ordered Ba0.5Sr0.25Ca0.25Te (P2/m)
functional: PBEsol
polycrystalline shear wave velocity: 1.986 km s⁻¹
Debye characteristic temperature from elastic data: 196.1 K

CuCdGaS3 (Cc), P1 ordering, 71% unlike pairs
functional: SevenNet-0 (machine-learned potential)
polycrystalline shear wave velocity: 2.208 km s⁻¹
Debye characteristic temperature from elastic data: 266.4 K

W2Rh2CoAl5 (P-1), P-1 ordering
functional: PET-OMat-S (machine-learned potential)
polycrystalline shear wave velocity: 2.842 km s⁻¹
Debye characteristic temperature from elastic data: 391.6 K

Mn2Fe5Zn (I4/mmm)
functional: PBEsol
remark: doubtful
polycrystalline shear wave velocity: 3.477 km s⁻¹
Debye characteristic temperature from elastic data: 520.5 K

Ti3TaMn4 (Fmmm)
functional: PET-OMat-S (machine-learned potential)
polycrystalline shear wave velocity: 2.809 km s⁻¹
Debye characteristic temperature from elastic data: 393.8 K

Cu2MnZrS4 (Fmm2)
functional: r2SCAN
polycrystalline shear wave velocity: 2.015 km s⁻¹
Debye characteristic temperature from elastic data: 248.8 K

MoPt2-type VPt2 (Immm)
functional: PBEsol
polycrystalline shear wave velocity: 2.787 km s⁻¹
Debye characteristic temperature from elastic data: 382.6 K

TaVIr2 (I4mm)
functional: SevenNet-l3i5 (machine-learned potential)
polycrystalline shear wave velocity: 2.013 km s⁻¹
Debye characteristic temperature from elastic data: 274.1 K

MgNdNi2P2 (P-3m1)
functional: r2SCAN
remark: doubtful: it relaxed to a cell whose proportions differ from the given one's by over 8%
polycrystalline shear wave velocity: 2.913 km s⁻¹
Debye characteristic temperature from elastic data: 383.1 K

BaMgS2 (Pmmn)
functional: PBEsol
polycrystalline shear wave velocity: 2.666 km s⁻¹
Debye characteristic temperature from elastic data: 303.9 K

UNiP2 (P4/nmm)
functional: PBEsol
polycrystalline shear wave velocity: 2.726 km s⁻¹
Debye characteristic temperature from elastic data: 365.1 K

Cr3AlN2 (P63/mmc)
functional: r2SCAN
polycrystalline shear wave velocity: 4.924 km s⁻¹
Debye characteristic temperature from elastic data: 732.8 K